We ran PBEsol on HfMgSb (P4/nmm) and found that its phonon-limited resistivity at 300 K is 12.8 μΩ cm.

We ran PBEsol on AlCu5 (P-62m) and found that its phonon-limited resistivity at 300 K is 3.5 μΩ cm.

We ran PBEsol on NiSc (Pm-3m) and found that its phonon-limited resistivity at 300 K is 8.3 μΩ cm.

We ran PBEsol on Al4RhCaSi2 (P4/mmm) (on the lattice of SrRhAl4Si2) and found that its phonon-limited resistivity at 300 K is 26.3 μΩ cm.

When PtCa2SrBa (P4/mmm) is calculated with r²SCAN, the phonon-limited resistivity at 300 K is 37.1 μΩ cm.

We ran PBEsol on Al2NiCu2Zr3Mg (Amm2) and found that its phonon-limited resistivity at 300 K is 73.8 μΩ cm.

When Pt3WMg2 (P4/mmm) is calculated with PBEsol, the phonon-limited resistivity at 300 K is 8.8 μΩ cm.

When Ti5Zn (P-6m2) (on the lattice of MgTi5) is calculated with r²SCAN, the phonon-limited resistivity at 300 K is 63.9 μΩ cm.

We ran r²SCAN on CaScNi2Al4 (Amm2) and found that its phonon-limited resistivity at 300 K is 22.5 μΩ cm.

Experimentally, LaSi2 (I41/amd) has a resistivity of 236 μΩ cm (tetragonal). When alpha-ThSi2-type lanthanum disilicide is calculated with PBEsol, the phonon-limited resistivity at 300 K is 20.5 μΩ cm.

When Zn2LuSrSi2 (P-3m1) is calculated with r²SCAN, the phonon-limited resistivity at 300 K is 48.3 μΩ cm.

We ran PBEsol on TaNbWMo (F-43m) and found that its phonon-limited resistivity at 300 K is 4.2 μΩ cm.

We ran r²SCAN on Zn3NiSc2 (R-3m) and found that its phonon-limited resistivity at 300 K is 25.3 μΩ cm.

We ran PBEsol on NiRu2 (P-3m1) (+1.6% biaxial strain in the (0001) plane) and found that its phonon-limited resistivity at 300 K is 17.4 μΩ cm.

We ran r²SCAN on In2AgNb (P4/mmm) and found that its phonon-limited resistivity at 300 K is 10.5 μΩ cm.

We ran PBEsol on TiAl2 (Pmmn) and found that its phonon-limited resistivity at 300 K is 29.0 μΩ cm.

We ran r²SCAN on Y4Ru3In (P4/mmm) (on the lattice of Sc4Ru3In) and found that its phonon-limited resistivity at 300 K is 11.4 μΩ cm.

We ran r²SCAN on TiZr2Al (P4/mmm) and found that its phonon-limited resistivity at 300 K is 54.8 μΩ cm.

When PtRu2Nb (P4/mmm) is calculated with PBEsol, the phonon-limited resistivity at 300 K is 12.0 μΩ cm.

When GaTiAs (P4/nmm) is calculated with PBEsol, the phonon-limited resistivity at 300 K is 36.0 μΩ cm.

When Al3NiTa2 (R-3m) is calculated with r²SCAN, the phonon-limited resistivity at 300 K is 21.4 μΩ cm.

We ran r²SCAN on Ta3WZr2 (R-3m) and found that its phonon-limited resistivity at 300 K is 63.3 μΩ cm.

We ran PBEsol on SnPtZn (F-43m) and found that its phonon-limited resistivity at 300 K is 8.3 μΩ cm.

When ZrNi2Ge2 (I4/mmm) is calculated with PBEsol, the phonon-limited resistivity at 300 K is 18.0 μΩ cm.